DFT results

Formula, Space group, Theory, Result
LaCu2Sb2O4Se2, I4/mmm, r²SCAN+rVV10, mean Bader charge (La) 2.15 e; mean Bader charge (Cu) 0.43 e; mean Bader charge (Sb) 1.86 e; mean Bader charge (O) -1.33 e; mean Bader charge (Se) -0.71 e
SrMg₂Pt₃, No. 191, DFT (r2SCAN), mean Bader charge (Sr) 1.41 e; mean Bader charge (Mg) 1.56 e; mean Bader charge (Pt) -1.51 e
CsGdSe₄, No. 125, r²SCAN+rVV10, mean Bader charge (Cs) 0.79 e; mean Bader charge (Gd) 1.83 e; mean Bader charge (Se) -0.66 e
C₆H₈Cl₂N₄, No. 15, r²SCAN+rVV10, mean Bader charge (C) 0.33 e; mean Bader charge (H) 0.36 e; mean Bader charge (N) -0.85 e; mean Bader charge (Cl) -0.76 e
cubic Laves phase Au₂Pb, -, DFT (r2SCAN), mean Bader charge (Au) -0.29 e; mean Bader charge (Pb) 0.58 e
CsScInTe₃, No. 11, r²SCAN+rVV10, mean Bader charge (Cs) 0.78 e; mean Bader charge (Sc) 1.69 e; mean Bader charge (In) 0.48 e; mean Bader charge (Te) -0.98 e
Cs₃Er(AsO₄)₂, No. 164, DFT (r2SCAN), mean Bader charge (Cs) 0.87 e; mean Bader charge (Er) 2.30 e; mean Bader charge (As) 2.80 e; mean Bader charge (O) -1.32 e
Cs2LiWF6, Pmmn, r²SCAN+U, mean Bader charge (Cs) 0.92 e; mean Bader charge (Li) 0.93 e; mean Bader charge (W) 2.18 e; mean Bader charge (F) -0.82 e
ThRu₄B₄, No. 142, DFT (r2SCAN), mean Bader charge (Th) 1.93 e; mean Bader charge (Ru) -0.21 e; mean Bader charge (B) -0.28 e
La₃Au₂Zn₃, No. 63, DFT (r2SCAN), mean Bader charge (La) 1.42 e; mean Bader charge (Au) -1.39 e; mean Bader charge (Zn) -0.49 e
Mg₂NbMoO₆, No. 146, r²SCAN+U, mean Bader charge (Mg) 1.76 e; mean Bader charge (Nb) 2.87 e; mean Bader charge (Mo) 1.99 e; mean Bader charge (O) -1.40 e
KNaPt(CN)₄·3H₂O, No. 9, r²SCAN+rVV10, mean Bader charge (H) 0.62 e
Co14NiIr, P4/mmm, DFT (r2SCAN), mean Bader charge (Co) 0.08 e; mean Bader charge (Ni) -0.17 e; mean Bader charge (Ir) -0.89 e
TiPdAs, No. 189, DFT (r2SCAN), mean Bader charge (Ti) 1.41 e; mean Bader charge (Pd) -0.54 e; mean Bader charge (As) -0.87 e
Ba₂AlTaO₆, No. 166, DFT (r2SCAN), mean Bader charge (Ba) 1.60 e; mean Bader charge (Al) 2.58 e; mean Bader charge (Ta) 2.92 e; mean Bader charge (O) -1.45 e
C₂₄H₁₈N₆O₂, No. 2, r²SCAN+rVV10, mean Bader charge (C) 0.27 e; mean Bader charge (H) 0.13 e; mean Bader charge (O) -1.24 e; mean Bader charge (N) -1.04 e
YNi5Ge2, Immm, DFT (r2SCAN), mean Bader charge (Y) 1.73 e; mean Bader charge (Ni) -0.26 e; mean Bader charge (Ge) -0.23 e
CaLa2Rh9, R-3m, DFT (r2SCAN), mean Bader charge (Ca) 1.42 e; mean Bader charge (La) 1.42 e; mean Bader charge (Rh) -0.47 e
Rh₂PtZn₃, No. 123, DFT (r2SCAN), mean Bader charge (Rh) -0.47 e; mean Bader charge (Pt) -0.67 e; mean Bader charge (Zn) 0.54 e
C8H10N2OS, P-1, r²SCAN+rVV10, mean Bader charge (C) 0.27 e; mean Bader charge (H) 0.19 e; mean Bader charge (O) -1.17 e; mean Bader charge (N) -1.33 e; mean Bader charge (S) -0.19 e
Nb₃AsN, No. 63, DFT (r2SCAN), mean Bader charge (Nb) 1.08 e; mean Bader charge (As) -1.47 e; mean Bader charge (N) -1.77 e
Ag₂₅Bi₃O₁₈, No. 147, DFT (r2SCAN), mean Bader charge (Ag) 0.51 e; mean Bader charge (Bi) 2.16 e; mean Bader charge (O) -1.06 e
CaRhAu, Imma, DFT (r2SCAN), mean Bader charge (Ca) 1.38 e; mean Bader charge (Rh) -0.61 e; mean Bader charge (Au) -0.77 e
Cs₂PbMnCl₆, No. 225, r²SCAN+U+rVV10, mean Bader charge (Cs) 0.89 e; mean Bader charge (Pb) 1.33 e; mean Bader charge (Mn) 1.46 e; mean Bader charge (Cl) -0.76 e
VMo2Al, P42/mmc, DFT (r2SCAN), mean Bader charge (V) 0.51 e; mean Bader charge (Mo) -0.65 e; mean Bader charge (Al) 0.79 e
TaPd₅Pt₆, No. 71, DFT (r2SCAN), mean Bader charge (Ta) 1.87 e; mean Bader charge (Pd) 0.03 e; mean Bader charge (Pt) -0.33 e
Ca₂Pt₇, No. 166, DFT (r2SCAN), mean Bader charge (Ca) 1.47 e; mean Bader charge (Pt) -0.42 e
WRh₄Zn₃, No. 123, DFT (r2SCAN), mean Bader charge (W) 1.09 e; mean Bader charge (Rh) -0.60 e; mean Bader charge (Zn) 0.43 e
C₂₆H₂₀B₂Cl₂N₄O₄, No. 2, r²SCAN+rVV10, mean Bader charge (C) 0.12 e; mean Bader charge (H) 0.19 e; mean Bader charge (B) 2.31 e; mean Bader charge (O) -1.45 e; mean Bader charge (N) -1.28 e; mean Bader charge (Cl) -0.28 e
LaRhIr2Al4, R-3m, DFT (r2SCAN), mean Bader charge (La) 1.39 e; mean Bader charge (Rh) -1.76 e; mean Bader charge (Ir) -3.28 e; mean Bader charge (Al) 1.74 e
C₁₀H₂₄AlNO, No. 2, r²SCAN+rVV10, mean Bader charge (N) -0.59 e; mean Bader charge (H) 0.00 e; mean Bader charge (Al) 2.40 e; mean Bader charge (C) -0.06 e; mean Bader charge (O) -1.15 e
Ba₂MgAu₄Ge₃, No. 115, DFT (r2SCAN), mean Bader charge (Ba) 1.30 e; mean Bader charge (Mg) 1.51 e; mean Bader charge (Au) -1.02 e; mean Bader charge (Ge) -0.01 e